Calculated properties

* rosiaite-type PbSb<sub>2</sub>O<sub>6</sub>, -0.75% uniaxial strain parallel to [1-100]: DFT (LDA) electron band mass 0.42 m_e
* CdTiN<sub>2</sub> (No. 122): MS1 (remark: doubtful: the result may have an error that comes from the set-up or the analysis) electron band mass 0.78 m_e
* LuTaS<sub>4</sub> (No. 13): DFT (r2SCAN) electron band mass 1.20 m_e
* Pb<sub>2</sub>HfTiO<sub>6</sub> (No. 225): MS1 electron band mass 0.27 m_e
* Zr<sub>2</sub>N<sub>2</sub>O (No. 139): DFT-PBEsol (remark: doubtful) electron band mass 0.32 m_e
* Pb<sub>4</sub>Al<sub>6</sub>O<sub>12</sub>Te (No. 217): DFT (r2SCAN) electron band mass 0.75 m_e
* C10H10Br4N2Zn (P21/c): r2SCAN+D3(BJ)-ATM (remark: doubtful) electron band mass 4.47 m_e
* AlGaN<sub>2</sub> (No. 156), uniaxially strained by +2.4% along [11-20], zero transverse strain: DFT (r2SCAN) electron band mass 0.24 m_e
* KSnSb (P63mc): DFT-PBEsol (remark: doubtful: the gap is so narrow that the bands may be inverted) electron band mass 0.10 m_e
* MgHg2ZnTe4 (P-4m2): DFT-PBEsol electron band mass 0.04 m_e
* PbTaNO<sub>2</sub> (No. 123): SCAN (remark: doubtful) electron band mass 0.48 m_e
* GdAgS<sub>2</sub> (No. 166): hybrid DFT (HSE06) electron band mass 0.90 m_e
* CaGe<sub>2</sub>S<sub>3</sub> (No. 164): r2SCAN+SOC electron band mass 0.26 m_e
* NaBiS2 (R-3m): DFT-PBEsol electron band mass 0.23 m_e
* Na2ScH5 (P4/mmm): DFT-PBEsol electron band mass 0.89 m_e
* MgLa2ZrO6 (R-3), +1% biaxial strain in the (0001) plane: DFT (r2SCAN) electron band mass 2.10 m_e
* MgCdSSe (No. 160): DFT (r2SCAN) electron band mass 0.19 m_e
* Pb4Cd2O4BrCl3 (P1): hybrid DFT (HSE06) electron band mass 0.46 m_e
* BaSc2HfO6 (P4/mmm), on the lattice of BaAl2HfO6: mBJ electron band mass 0.58 m_e
* Cd<sub>2</sub>HgZnS<sub>4</sub> (No. 6): DFT (r2SCAN) electron band mass 0.13 m_e
* perfluoronaphthalene (C<sub>10</sub>F<sub>8</sub>), +1.6% uniaxial strain parallel to [010]: rev-vdW-DF2 (remark: doubtful) electron band mass 7.44 m_e
* La<sub>5</sub>AgS<sub>8</sub> (No. 82), +1.6% biaxial strain in (100), no Poisson relaxation: DFT (r2SCAN) electron band mass 0.90 m_e
* CO<sub>2</sub>-I, P = 3 GPa: LAK electron band mass 0.68 m_e
* C18H4F4N4S4 (P-1): r2SCAN+D3(BJ) (remark: doubtful) electron band mass 2.32 m_e